Calculated properties

| compound | system | method | remark | result |
|---|---|---|---|---|
| a-InZnO (In:Zn = 2:1) | O atom (bonded to 2 In and 2 Zn at 1.98 to 2.23 Å), no defects, quench #6 | r2SCAN | such values missed their lab check; a learned potential made the glass | ¹⁷O quadrupole coupling C_Q (eQV_zz/h) 1.38 MHz; quadrupolar asymmetry parameter η_Q 0.69 |
| amorphous Ga₂O₃ | O atom (bonded to 3 Ga; 2.32 Å from the defect) at an O vacancy (charge +2; the missing O was bonded to 4 Ga; nearest metals Ga at 2.0 Å, Ga at 2.1 Å, Ga at 2.5 Å, Ga at 2.7 Å and Ga at 3.1 Å) | r2SCAN | such values missed their lab check; a learned potential made the glass | ¹⁷O quadrupole coupling C_Q (eQV_zz/h) 3.64 MHz; quadrupolar asymmetry parameter η_Q 0.21 |
| amorphous indium gallium zinc oxide with an atomic ratio of In:Ga:Zn = 2:1:2 | O atom (bonded to 2 In, 1 Ga and 1 Zn; 3.95 Å from the defect) at an O vacancy (charge +2; the missing O was bonded to 1 In, 1 Ga and 1 Zn; nearest metals Zn at 2.7 Å, Zn at 2.7 Å, Ga at 2.8 Å, In at 3.1 Å and Ga at 3.6 Å) | r2SCAN | such values missed their lab check; a learned potential made the glass; includes a lasting rearrangement of the glass | ¹⁷O quadrupole coupling C_Q (eQV_zz/h) -2.09 MHz; quadrupolar asymmetry parameter η_Q 0.83 |
| amorphous indium gallium zinc oxide with an atomic ratio of In:Ga:Zn = 3:1:2 | O atom (of a hydroxyl; neighbours Ga at 1.90 Å (which has 4 O), Zn at 2.20 Å (4 O), In at 2.34 Å (6 O); H at 0.979 Å; 0.98 Å from the defect) at two interstitial H from a split H2 (charge 0; as one H on metal and a hydroxyl; the metals nearest to either H are Zn at 1.6 Å, Zn at 1.9 Å, Ga at 2.3 Å, Zn at 2.5 Å and In at 2.7 Å) | r2SCAN | such values missed their lab check; a learned potential made the glass; includes a lasting rearrangement of the glass | ¹⁷O quadrupole coupling C_Q (eQV_zz/h) -5.77 MHz; quadrupolar asymmetry parameter η_Q 0.33 |
| a-InGaO (In:Ga = 1:2) | O atom (bonded to 1 In and 3 Ga; 2.77 Å from the defect) at interstitial H (charge -1; as H on metal; nearest metals Ga at 1.6 Å, In at 2.1 Å, Ga at 2.8 Å, Ga at 2.8 Å and Ga at 2.8 Å) | r2SCAN | such values missed their lab check; a learned potential made the glass; usually not the lowest form at this charge | ¹⁷O quadrupole coupling C_Q (eQV_zz/h) -2.03 MHz; quadrupolar asymmetry parameter η_Q 0.67 |
| a-InZnO (In:Zn = 1:5) | O atom (bonded to 1 In and 3 Zn; 3.51 Å from the defect) at an O vacancy (charge +2; the missing O was bonded to 4 Zn; nearest metals Zn at 1.9 Å, Zn at 1.9 Å, Zn at 2.1 Å, Zn at 2.3 Å and Zn at 3.4 Å) | HSE06 on r2SCAN geometries | such values missed their lab check; a learned potential made the glass; includes a lasting rearrangement of the glass | ¹⁷O quadrupole coupling C_Q (eQV_zz/h) -3.39 MHz |
| amorphous indium gallium zinc oxide with an atomic ratio of In:Ga:Zn = 1:4:1 | O atom (bonded to 3 Ga; 3.17 Å from the defect) at an O vacancy holding two H (charge +2; as one H on metal and a hydroxyl; the missing O was bonded to 2 Ga and 1 Zn; nearest metals Ga at 1.9 Å, Ga at 2.2 Å, Zn at 2.6 Å, Ga at 3.0 Å and Ga at 3.6 Å) | LAK on r2SCAN geometries | such values missed their lab check; a learned potential made the glass | ¹⁷O quadrupole coupling C_Q (eQV_zz/h) 4.45 MHz |
| amorphous Ga-Zn oxide (Ga:Zn = 1:2) | O atom (bonded to 1 Ga and 2 Zn; 3.69 Å from the defect) at an O vacancy (charge +2; the missing O was bonded to 1 Ga and 2 Zn; nearest metals Zn at 1.7 Å, Ga at 2.6 Å, Zn at 3.1 Å, Zn at 3.2 Å and Ga at 3.3 Å) | LAK on r2SCAN geometries | such values missed their lab check; a learned potential made the glass | ¹⁷O quadrupole coupling C_Q (eQV_zz/h) 4.41 MHz |
| amorphous Ga-Zn oxide (Ga:Zn = 5:1) | O atom (bonded to 2 Ga and 1 Zn; 3.30 Å from the defect) at an O vacancy (charge +2; the missing O was bonded to 3 Ga; nearest metals Ga at 2.0 Å, Ga at 2.2 Å, Ga at 2.2 Å, Ga at 3.1 Å and Ga at 3.6 Å) | LAK on r2SCAN geometries | such values missed their lab check; a learned potential made the glass | ¹⁷O quadrupole coupling C_Q (eQV_zz/h) 5.52 MHz |
| a-InZnO (In:Zn = 1:1) | O atom (bonded to 2 In and 2 Zn at 1.96 to 2.33 Å), no defects, quench #7 | HSE06 on r2SCAN geometries | such values missed their lab check; a learned potential made the glass | ¹⁷O quadrupole coupling C_Q (eQV_zz/h) 1.07 MHz |
| a-InGaO (In:Ga = 2:1) | O atom (bonded to 2 In and 1 Ga; 3.28 Å from the defect) at an O vacancy (charge 0; the missing O was bonded to 1 In and 2 Ga; nearest metals In at 1.5 Å, Ga at 1.9 Å, In at 3.2 Å, Ga at 3.2 Å and Ga at 3.4 Å) | HSE06 on r2SCAN geometries | such values missed their lab check; a learned potential made the glass; includes a lasting rearrangement of the glass | ¹⁷O quadrupole coupling C_Q (eQV_zz/h) 5.45 MHz |
| amorphous Ga-Zn oxide (Ga:Zn = 1:5) | O atom (bonded to 4 Zn at 1.94 to 1.96 Å), defect-free, quenched sample 6 | r2SCAN | such values missed their lab check; a learned potential made the glass | ¹⁷O quadrupole coupling C_Q (eQV_zz/h) -1.73 MHz; quadrupolar asymmetry parameter η_Q 0.10 |
| amorphous indium gallium zinc oxide with an atomic ratio of In:Ga:Zn = 2:3:1 | O atom (bonded to 1 Ga and 2 Zn; 2.76 Å from the defect) at an O vacancy holding one H (charge -1; as H on metal; the missing O was bonded to 2 In and 1 Ga; nearest metals In at 1.6 Å, Ga at 2.4 Å, In at 2.4 Å, Ga at 2.8 Å and Zn at 3.1 Å) | r2SCAN | such values missed their lab check; a learned potential made the glass; metals trap two of the electrons, and in HSE06 such forms are almost never as stable as charge +1 | ¹⁷O quadrupole coupling C_Q (eQV_zz/h) 5.41 MHz; quadrupolar asymmetry parameter η_Q 0.62 |
| amorphous In-Ga oxide (In:Ga = 1:5) | O atom (bonded to 2 In and 1 Ga; 3.56 Å from the defect) at an O vacancy holding one H (charge +1; as H on metal; the missing O was bonded to 1 In and 2 Ga; nearest metals Ga at 1.6 Å, Ga at 2.0 Å, In at 2.5 Å, Ga at 3.3 Å and Ga at 3.6 Å) | r2SCAN | such values missed their lab check; a learned potential made the glass | ¹⁷O quadrupole coupling C_Q (eQV_zz/h) 6.22 MHz; quadrupolar asymmetry parameter η_Q 0.29 |
| amorphous indium gallium zinc oxide with an atomic ratio of In:Ga:Zn = 5:1:6 | O atom (bonded to 2 In and 1 Zn; to 2 In and 2 Zn without the defect; 3.97 Å from the defect) at interstitial H (charge -1; as a hydroxyl; nearest metals Zn at 2.3 Å, In at 2.5 Å, Ga at 2.8 Å, In at 3.0 Å and Zn at 3.2 Å) | HSE06 on r2SCAN geometries | such values missed their lab check; a learned potential made the glass; it may ionize in a larger cell; metals trap two of the electrons, and in HSE06 such forms are almost never as stable as charge +1; includes a lasting rearrangement of the glass | ¹⁷O quadrupole coupling C_Q (eQV_zz/h) 4.33 MHz |
| amorphous In2O3 | O atom (bonded to 4 In; 3.30 Å from the defect) at an O vacancy holding one H (charge +1; as H on metal; the missing O was bonded to 4 In; nearest metals In at 2.0 Å, In at 2.4 Å, In at 2.5 Å, In at 2.6 Å and In at 3.4 Å) | LAK on r2SCAN geometries | such values missed their lab check; a learned potential made the glass | ¹⁷O quadrupole coupling C_Q (eQV_zz/h) -1.42 MHz |
| a-InGaO (In:Ga = 1:1) | O atom (bonded to 2 In and 2 Ga; 3.62 Å from the defect) at interstitial H (charge +1; as a hydroxyl; nearest metals In at 2.5 Å, Ga at 2.5 Å, Ga at 2.7 Å, Ga at 3.1 Å and Ga at 3.1 Å) | HSE06 on r2SCAN geometries | such values missed their lab check; a learned potential made the glass; includes a lasting rearrangement of the glass | ¹⁷O quadrupole coupling C_Q (eQV_zz/h) -2.08 MHz |
| amorphous indium gallium zinc oxide with an atomic ratio of In:Ga:Zn = 2:1:3 | O atom (bonded to 2 In and 2 Zn; 2.97 Å from the defect) at an O vacancy holding one H (charge +1; as H on metal; the missing O was bonded to 4 In; nearest metals In at 2.1 Å, In at 2.2 Å, In at 2.4 Å, In at 2.7 Å and Zn at 3.0 Å) | r2SCAN | such values missed their lab check; a learned potential made the glass | ¹⁷O quadrupole coupling C_Q (eQV_zz/h) -3.63 MHz; quadrupolar asymmetry parameter η_Q 0.31 |
| amorphous indium gallium zinc oxide with an atomic ratio of In:Ga:Zn = 4:1:1 | O atom (bonded to 3 In and 1 Zn; to 2 In and 1 Zn without the defect; 3.06 Å from the defect) at an O vacancy with one H 4.0 Å away (charge -1; as H on metal; the missing O was bonded to 4 In; the metals nearest to the vacant site are In at 1.7 Å, In at 1.9 Å, In at 2.0 Å, Zn at 3.7 Å and Ga at 3.8 Å) | HSE06 on r2SCAN geometries | such values missed their lab check; a learned potential made the glass; metals trap two of the electrons, and in HSE06 such forms are almost never as stable as charge +1 | ¹⁷O quadrupole coupling C_Q (eQV_zz/h) 3.47 MHz |
| a-GaZnO (Ga:Zn = 2:1) | O atom (bonded to 3 Ga at 1.80 to 2.00 Å), no defects, quench #5 | HSE06 on r2SCAN geometries | such values missed their lab check; a learned potential made the glass | ¹⁷O quadrupole coupling C_Q (eQV_zz/h) 5.28 MHz |
| amorphous indium gallium zinc oxide with an atomic ratio of In:Ga:Zn = 1:1:4 | O atom (bonded to 1 In, 1 Ga and 1 Zn; 3.22 Å from the defect) at an O vacancy (charge 0; the missing O was bonded to 1 In and 3 Zn; nearest metals Zn at 1.5 Å, Zn at 1.6 Å, Zn at 1.6 Å, In at 2.4 Å and Zn at 3.6 Å) | r2SCAN | such values missed their lab check; a learned potential made the glass | ¹⁷O quadrupole coupling C_Q (eQV_zz/h) 3.57 MHz; quadrupolar asymmetry parameter η_Q 0.23 |
| amorphous indium gallium zinc oxide with an atomic ratio of In:Ga:Zn = 3:1:1 | O atom (bonded to 2 In and 1 Ga at 1.82 to 2.20 Å), no defects, quench #6 | r2SCAN | such values missed their lab check; a learned potential made the glass | ¹⁷O quadrupole coupling C_Q (eQV_zz/h) 4.80 MHz; quadrupolar asymmetry parameter η_Q 0.52 |
| a-InGaO (In:Ga = 3:1) | O atom (bonded to 3 In and 1 Ga; 2.95 Å from the defect) at interstitial H (charge +1; as a hydroxyl; nearest metals Ga at 2.2 Å, In at 2.6 Å, In at 2.6 Å, In at 2.7 Å and In at 2.7 Å) | LAK on r2SCAN geometries | such values missed their lab check; a learned potential made the glass | ¹⁷O quadrupole coupling C_Q (eQV_zz/h) 2.95 MHz |
| amorphous indium gallium zinc oxide with an atomic ratio of In:Ga:Zn = 1:2:1 | O atom (bonded to 2 Ga and 1 Zn; 2.71 Å from the defect) at interstitial H (charge -1; as H on metal; nearest metals Ga at 1.6 Å, Zn at 2.6 Å, Ga at 2.8 Å, Zn at 2.9 Å and In at 3.0 Å) | HSE06 on r2SCAN geometries | such values missed their lab check; a learned potential made the glass; usually not the lowest form at this charge; includes a lasting rearrangement of the glass | ¹⁷O quadrupole coupling C_Q (eQV_zz/h) 4.99 MHz |